Task: estimate the r2SCAN+rVV10 result for CdAlSbTe in R3m.
Answer: D_calc 4.96 g/cc, cohesive energy 2.77 eV per atom and DOS(EF) 0.141 per eV per atom

Task: estimate the r²SCAN result for Cu2HgGeTeS3 in Cm.
Answer: ΔEf -0.3 eV per atom

Q: What does r²SCAN give for the (311) surface of SrPt2 in Fd-3m?
A: The work function is 3.3 eV.

Task: estimate the HSE06 with spin-orbit coupling result for TiTeSe in No. 11.
Answer: decrease in the HSE06 bandgap on including SOC 0.00 eV

Task: estimate the r²SCAN result for Ti3Cu in P4/mmm.
Answer: shear modulus 56 GPa and Young modulus 147 GPa

Task: estimate the r²SCAN result for Sr2Au6Si3 in R-3c.
Answer: D_calc 11.04 g/cc, signed distance to the hull of all other phases (positive above) 83 meV atom⁻¹, cohesive energy 3.93 eV per atom and DOS(EF) 0.41 per eV per atom

Task: estimate the r²SCAN result for AgSi29N40(001) surface in No. 1.
Answer: surface energy γ 2.1 J/m^2

Q: What does r²SCAN give for Sr13Ir2 in No. 2?
A: The shear modulus is 9 GPa and the Young modulus is 21 GPa.